Computed values

Formula, Symmetry, System, Method, Remark, Surface energy [J/m2]
Fe2PtNi9, P-3m1, "(0001) surface, 6.2 Å film", r2SCAN, doubtful: it includes the strain energy of another functional's geometry, 2.3
PdNiSi2, Pmn21, "(100) surface, 5.1 Å film", PBE, doubtful: it includes the strain energy of another functional's geometry, 1.5
zinc-blende CdSe, F-43m, "(110) surface, 13.2 Å film", PBEsol, doubtful: it includes the strain energy of another functional's geometry, 0.3
GeSiO4, #65, "(100) face, t_film = 9.2 Å", PBE, -, 1.1
PtNi3Al4, #123, "(110) face, t_film = 4.1 Å", PBEsol, -, 1.7
lanthanum copper oxyselenide, #129, "(100) face, t_film = 6.1 Å", SevenNet-0 (machine-learned potential), -, 0.7
WMo2, #164, "(0001) face, t_film = 13.6 Å", r2SCAN, -, 3.3
tetragonal scheelite BVO, #88, "(001) face, t_film = 11.6 Å", PET-OMat-S (machine-learned potential), -, 0.3
HfTiN2, #123, "(110) face, t_film = 4.4 Å", PBE, doubtful: it includes the strain energy of another functional's geometry, 1.4
Ru2PSb, #31, "(100) face, t_film = 4.7 Å", PBE, -, 1.3
MnP-type PdSi, Pnma, "(100) surface, 8.3 Å film", WC, doubtful: it includes the strain energy of another functional's geometry, 1.9
Ga2NAs, #156, "(11-20) face, t_film = 5.4 Å", PBE, doubtful: it includes the strain energy of another functional's geometry, 0.4
AlCu, #187, "(11-20) face, t_film = 4.1 Å", PBEsol, -, 1.4
L12 AuPd3, #221, "(111) face, t_film = 9.1 Å", EAM (force field), -, 1.4
TaNbAl6, #12, "(010) face, t_film = 3.8 Å", MACE-MPA-0 (machine-learned potential), -, 2.0
hcp ruthenium, -, "(11-20) face, t_film = 6.8 Å", PBE, -, 3.4